Calculated properties

Compound & Symmetry & System & Method & Remark & Atomic volume [Å^3/atom] \\
\hline
InAl₃NAs₃ & Pmm2, no. 25 & - & MACE-MPA-0 (machine-learned potential) & - & 20.5 \\
LiTiSe₂ & R-3m, no. 166 & - & PET-OMat-S (machine-learned potential) & - & 18.9 \\
CuHg2InS4 & Cm & -3.6% biaxial strain in the (100) plane & PET-OMat-S+D3(BJ) (machine-learned potential) & - & 22.3 \\
CS₂ & P4₂/mnm, no. 136 & at 3 gigapascals & rev-vdW-DF2 & - & 21.0 \\
Y₃AuZn₂Al₃ & P-62m, no. 189 & - & SevenNet-l3i5 (machine-learned potential) & - & 20.6 \\
FeTi₂S₄ & Fd-3m, no. 227 & - & SevenNet-l3i5 (machine-learned potential) & not the ground state & 17.9 \\
LaFeSi3 & I4mm & -4.5% uniaxial strain along [110] & PBEsol & - & 16.3 \\
Ti₂NiAs & P2₁/m, no. 11 & - & PBEsol & - & 14.5 \\
Ta₅Nb₃ & Im-3m, no. 229 & - & r2SCAN & - & 18.0 \\
V4MnMo3 & P4/mmm & P4/mmm order with 50% unlike pairs & PBEsol & - & 13.4 \\
HfGeN₂O & Cc, no. 9 & -1% (001) biaxial strain & HSE06 & - & 16.8 \\
Ni₅Li₂Sn & I4/mmm, no. 139 & - & HSE06 & - & 11.7 \\
Cu₃Ag₃Sn₂Bi₂ & Pm, no. 6 & - & PET-OMat-S (machine-learned potential) & - & 20.6 \\
AlGaB₄ & Immm, no. 71 & - & MACE-MPA-0 (machine-learned potential) & - & 9.0 \\
LiAsO2 & P21/m & - & LDA & doubtful: it relaxed to a cell whose proportions differ from the given one's by over 8% & 12.0 \\
Ti₃Mo₂Al & P4/mmm, no. 123 & - & PBEsol & - & 15.6 \\
Fe₂PtPd₃Rh₂ & Pmmm, no. 47 & - & r2SCAN & - & 14.2 \\
MgPbSe₂ & C2/m, no. 12 & - & r2SCAN & - & 25.1 \\
Au₅Zn₄Al & P4/mmm, no. 123 & - & PBEsol & - & 15.4 \\
TaAg & P4/mmm, no. 123 & - & PBEsol & - & 16.9 \\
Be₈Ta₃Ti & Fmmm, no. 69 & - & r2SCAN & - & 11.4 \\
ScAgSe₂ & P-3m1, no. 164 & +0.75% (10-10) biaxial strain & r2SCAN & - & 22.0 \\
KTlZn₂Bi₂ & P-3m1, no. 164 & - & SCAN & - & 31.5 \\
In6PBi2Sb3 & Cm & +2% uniaxial strain along [001] & r2SCAN & - & 34.8 \\